{"compound": "BaW2O6", "space_group": "C2/m", "method": "r²SCAN", "lowest zone-center optical phonon frequency (negative if imaginary) [cm⁻¹]": 82.87}
{"compound": "NaAuS", "space_group": "Cmcm", "method": "PET-OMat-S (machine-learned potential)", "lowest zone-center optical phonon frequency (negative if imaginary) [cm⁻¹]": 37.74, "isotropic average of the lattice thermal conductivity tensor at 300 K [W/(m K)]": 1.119, "isotopically pure lattice thermal conductivity κ_pure at 300 K, averaged over x, y and z [W/(m K)]": 1.122}
{"compound": "RhNiCuAl3", "space_group": "Amm2", "method": "MACE-MPA-0 (machine-learned potential)", "lowest zone-center optical phonon frequency (negative if imaginary) [cm⁻¹]": 106.5}
{"compound": "Li3PS3", "space_group": "R3m", "method": "GGA-PBEsol", "lowest zone-center optical phonon frequency (negative if imaginary) [cm⁻¹]": 126.2}
{"compound": "PtTiCu2", "space_group": "Cmmm", "method": "GGA-PBEsol", "lowest zone-center optical phonon frequency (negative if imaginary) [cm⁻¹]": 97.63}
{"compound": "MgScInGa", "space_group": "Pmmm", "method": "HSE", "lowest zone-center optical phonon frequency (negative if imaginary) [cm⁻¹]": 111.2}
{"compound": "W2Pt3", "space_group": "I4/mmm", "method": "r²SCAN", "lowest zone-center optical phonon frequency (negative if imaginary) [cm⁻¹]": 60.36}
{"compound": "CsIO3", "space_group": "Pmn21", "method": "PBE0-1/3+SOC", "lowest zone-center optical phonon frequency (negative if imaginary) [cm⁻¹]": 39.53}
{"compound": "RbNaPdC2", "space_group": "P3m1", "method": "GGA-PBEsol", "lowest zone-center optical phonon frequency (negative if imaginary) [cm⁻¹]": 46.06}
{"compound": "Sr2Cu3Ge", "space_group": "R-3m", "method": "MACE-MPA-0 (machine-learned potential)", "lowest zone-center optical phonon frequency (negative if imaginary) [cm⁻¹]": -64.18}
{"compound": "Ca3As2P", "space_group": "P-62m", "system": "+1.5% uniaxial strain along [0001]", "method": "r²SCAN", "lowest zone-center optical phonon frequency (negative if imaginary) [cm⁻¹]": 91.59}
{"compound": "K2RbBiF6", "space_group": "R3", "system": "under biaxial strain of +1% in the (11-20) plane", "method": "GGA-PBEsol", "lowest zone-center optical phonon frequency (negative if imaginary) [cm⁻¹]": 76.78, "ε_∞ (isotropic average)": 2.183, "directionally averaged long-wavelength refractive index": 1.478}